DFT results

Crystal	Symmetry	System	Method	Remark	Result
m-hafnium oxide	-	pair made of a Ti-for-Hf substitution and a F-for-O substitution (TiHf–FO), most favourable atomic arrangement for each defect charge	HSE06 hybrid DFT	the supercell may bias an open shell's anisotropy; not checked against measurements	minimum eigenvalue of the elastic dipole tensor P(q = -1), electron chemical potential at the VBM (positive for a defect that expands the host) -0.5 eV; elastic dipole tensor, middle principal component, q = -1, E_F at VBM, positive if the defect expands the lattice 1.4 eV; P_max(q = -1, E_F = E_VBM), largest eigenvalue of the elastic dipole tensor (positive = expansion) 6.8 eV
β-silicon nitride	-	Ge-for-Si substitution (GeSi), most favourable atomic arrangement for each defect charge	DD-r2SCAN	not checked against measurements	lowest eigenvalue of the elastic dipole tensor in charge state 0 (positive for lattice expansion) 6.1 eV; intermediate eigenvalue of the elastic dipole tensor in charge state 0 (positive for lattice expansion) 6.9 eV; highest principal component of the elastic dipole tensor, P_max (charge state 0, positive for expansion of the host) 7.0 eV
wurtzite AlN	P63mc	interstitial O, in its lowest form at each charge	DD-r2SCAN	not checked against measurements	minimum eigenvalue of the elastic dipole tensor P(q = -2), electron chemical potential at the VBM (positive for a defect that expands the host) 3.8 eV; elastic dipole tensor, middle principal component, q = -2, E_F at VBM, positive if the defect expands the lattice 21.5 eV; P_max(q = -2, E_F = E_VBM), largest eigenvalue of the elastic dipole tensor (positive = expansion) 21.5 eV
MgO	Fm-3m	B on Mg's site next to F on O's site, in its lowest form at each charge	DD-r2SCAN	the supercell may bias an open shell's anisotropy; not checked against measurements	minimum eigenvalue of the elastic dipole tensor P(q = +1), electron chemical potential at the VBM (positive for a defect that expands the host) -1.1 eV; elastic dipole tensor, middle principal component, q = +1, E_F at VBM, positive if the defect expands the lattice 0.5 eV; P_max(q = +1, E_F = E_VBM), largest eigenvalue of the elastic dipole tensor (positive = expansion) 8.8 eV
wurtzite gallium nitride	-	As-for-N substitution (AsN), most favourable atomic arrangement for each defect charge	HSE06 hybrid DFT	not checked against measurements	minimum eigenvalue of the elastic dipole tensor P(q = +1), electron chemical potential at the VBM (positive for a defect that expands the host) 17.0 eV; elastic dipole tensor, middle principal component, q = +1, E_F at VBM, positive if the defect expands the lattice 23.1 eV; P_max(q = +1, E_F = E_VBM), largest eigenvalue of the elastic dipole tensor (positive = expansion) 24.2 eV
4H-silicon carbide	-	O interstitial (O_i), most favourable atomic arrangement for each defect charge	r2SCAN meta-GGA	not checked against measurements	lowest eigenvalue of the elastic dipole tensor in charge state 0 (positive for lattice expansion) 2.9 eV; intermediate eigenvalue of the elastic dipole tensor in charge state 0 (positive for lattice expansion) 7.9 eV; highest principal component of the elastic dipole tensor, P_max (charge state 0, positive for expansion of the host) 31.6 eV
L12 scandium trialuminide	-	Sc on the Al site (ScAl)	RPBE	not checked against measurements	lowest principal elastic dipole moment (positive sign: defect expands the lattice) 6.1 eV; intermediate eigenvalue of the elastic dipole tensor (positive for lattice expansion) 6.1 eV; P_1 (elastic dipole principal values ordered P_1 ≥ P_2 ≥ P_3, positive for dilatation of the crystal) 7.0 eV
alpha-quartz silica	-	pair made of a H interstitial and a F-for-O substitution (H_i–F_O), most favourable atomic arrangement for each defect charge	DD-r2SCAN	the pair may not be bound; not checked against measurements	minimum eigenvalue of the elastic dipole tensor P(q = +2), electron chemical potential at the VBM (positive for a defect that expands the host) -4.4 eV; elastic dipole tensor, middle principal component, q = +2, E_F at VBM, positive if the defect expands the lattice -3.7 eV; P_max(q = +2, E_F = E_VBM), largest eigenvalue of the elastic dipole tensor (positive = expansion) 2.8 eV
theta-Al2O3	C2/m	Mg on Al's site, in its lowest form at each charge	DD-r2SCAN	not checked against measurements	minimum eigenvalue of the elastic dipole tensor P(q = -1), electron chemical potential at the VBM (positive for a defect that expands the host) 6.0 eV; elastic dipole tensor, middle principal component, q = -1, E_F at VBM, positive if the defect expands the lattice 6.4 eV; P_max(q = -1, E_F = E_VBM), largest eigenvalue of the elastic dipole tensor (positive = expansion) 8.7 eV
bixbyite In2O3	Ia-3	Al on In's site next to C on O's site, in its lowest form at each charge	r2SCAN meta-GGA	not checked against measurements	minimum eigenvalue of the elastic dipole tensor P(q = +4), electron chemical potential at the VBM (positive for a defect that expands the host) 10.4 eV; elastic dipole tensor, middle principal component, q = +4, E_F at VBM, positive if the defect expands the lattice 14.8 eV; P_max(q = +4, E_F = E_VBM), largest eigenvalue of the elastic dipole tensor (positive = expansion) 24.2 eV
HfZrO4	Pc	Pt on Hf's site, an ordered alloy, in its lowest form at each charge	DD-r2SCAN	the supercell may bias an open shell's anisotropy; not checked against measurements	minimum eigenvalue of the elastic dipole tensor P(q = -1), electron chemical potential at the VBM (positive for a defect that expands the host) -3.1 eV; elastic dipole tensor, middle principal component, q = -1, E_F at VBM, positive if the defect expands the lattice 1.3 eV; P_max(q = -1, E_F = E_VBM), largest eigenvalue of the elastic dipole tensor (positive = expansion) 8.7 eV
wurtzite ZnO	P63mc	Cu on Zn's site next to a vacancy of Zn, in its lowest form at each charge	HSE06 hybrid DFT	not checked against measurements	minimum eigenvalue of the elastic dipole tensor P(q = -2), electron chemical potential at the VBM (positive for a defect that expands the host) -0.1 eV; elastic dipole tensor, middle principal component, q = -2, E_F at VBM, positive if the defect expands the lattice 2.2 eV; P_max(q = -2, E_F = E_VBM), largest eigenvalue of the elastic dipole tensor (positive = expansion) 2.8 eV
cubic yttrium oxide	Ia-3	H interstitial (H_i), most favourable atomic arrangement for each defect charge	HSE06 hybrid DFT	not checked against measurements	minimum eigenvalue of the elastic dipole tensor P(q = -1), electron chemical potential at the VBM (positive for a defect that expands the host) 2.1 eV; elastic dipole tensor, middle principal component, q = -1, E_F at VBM, positive if the defect expands the lattice 3.9 eV; P_max(q = -1, E_F = E_VBM), largest eigenvalue of the elastic dipole tensor (positive = expansion) 3.9 eV
beta-Ga2O3	C2/m	Li on Ga's site next to interstitial H, in its lowest form at each charge	DD-r2SCAN	not checked against measurements	minimum eigenvalue of the elastic dipole tensor P(q = -1), electron chemical potential at the VBM (positive for a defect that expands the host) -1.2 eV; elastic dipole tensor, middle principal component, q = -1, E_F at VBM, positive if the defect expands the lattice 1.7 eV; P_max(q = -1, E_F = E_VBM), largest eigenvalue of the elastic dipole tensor (positive = expansion) 3.9 eV
carbon (C)	Fd-3m	pair made of O on a lattice site and N on a lattice site (OC–NC), most favourable atomic arrangement for each defect charge	r2SCAN meta-GGA	-	minimum eigenvalue of the elastic dipole tensor P(q = +1), electron chemical potential at the VBM (positive for a defect that expands the host) -5.0 eV; elastic dipole tensor, middle principal component, q = +1, E_F at VBM, positive if the defect expands the lattice -5.0 eV; P_max(q = +1, E_F = E_VBM), largest eigenvalue of the elastic dipole tensor (positive = expansion) 27.4 eV
theta-TaN	P-6m2	Sb on Ta's site	r2SCAN meta-GGA	not checked against measurements	lowest principal elastic dipole moment (positive sign: defect expands the lattice) 7.0 eV; intermediate eigenvalue of the elastic dipole tensor (positive for lattice expansion) 7.0 eV; P_1 (elastic dipole principal values ordered P_1 ≥ P_2 ≥ P_3, positive for dilatation of the crystal) 18.7 eV
InGaZnO4	P2/m	Au on Ga's site, with its cations ordered, in its lowest form at each charge	HSE06 hybrid DFT	not checked against measurements	lowest eigenvalue of the elastic dipole tensor in charge state 0 (positive for lattice expansion) 6.0 eV; intermediate eigenvalue of the elastic dipole tensor in charge state 0 (positive for lattice expansion) 8.5 eV; highest principal component of the elastic dipole tensor, P_max (charge state 0, positive for expansion of the host) 15.6 eV
diamond cubic silicon	-	Tc interstitial (Tc_i), most favourable atomic arrangement for each defect charge	HSE06 hybrid DFT	-	lowest eigenvalue of the elastic dipole tensor in charge state 0 (positive for lattice expansion) -0.2 eV; intermediate eigenvalue of the elastic dipole tensor in charge state 0 (positive for lattice expansion) 1.1 eV; highest principal component of the elastic dipole tensor, P_max (charge state 0, positive for expansion of the host) 1.1 eV
c-boron nitride	-	pair made of a N vacancy and a C-for-B substitution (VN–CB), most favourable atomic arrangement for each defect charge	HSE06 hybrid DFT	the pair may not be bound; not checked against measurements	minimum eigenvalue of the elastic dipole tensor P(q = +2), electron chemical potential at the VBM (positive for a defect that expands the host) -1.8 eV; elastic dipole tensor, middle principal component, q = +2, E_F at VBM, positive if the defect expands the lattice 0.0 eV; P_max(q = +2, E_F = E_VBM), largest eigenvalue of the elastic dipole tensor (positive = expansion) 0.0 eV
monoclinic ZrO2	P21/c	F on O's site, in its lowest form at each charge	r2SCAN meta-GGA	not checked against measurements	minimum eigenvalue of the elastic dipole tensor P(q = +1), electron chemical potential at the VBM (positive for a defect that expands the host) -3.2 eV; elastic dipole tensor, middle principal component, q = +1, E_F at VBM, positive if the defect expands the lattice 1.2 eV; P_max(q = +1, E_F = E_VBM), largest eigenvalue of the elastic dipole tensor (positive = expansion) 2.8 eV
rhombohedral lanthanum aluminate	R-3c	H interstitial (H_i), most favourable atomic arrangement for each defect charge	r2SCAN meta-GGA	rough, as the host's stress is far from linear; not checked against measurements	minimum eigenvalue of the elastic dipole tensor P(q = +1), electron chemical potential at the VBM (positive for a defect that expands the host) 1.1 eV; elastic dipole tensor, middle principal component, q = +1, E_F at VBM, positive if the defect expands the lattice 3.3 eV; P_max(q = +1, E_F = E_VBM), largest eigenvalue of the elastic dipole tensor (positive = expansion) 11.2 eV
α-Ti	P63/mmc	interstitial O, in the lowest form on its migration path	DFT (PBEsol)	this method missed its lab check	lowest principal elastic dipole moment (positive sign: defect expands the lattice) 2.4 eV; intermediate eigenvalue of the elastic dipole tensor (positive for lattice expansion) 2.4 eV; P_1 (elastic dipole principal values ordered P_1 ≥ P_2 ≥ P_3, positive for dilatation of the crystal) 4.1 eV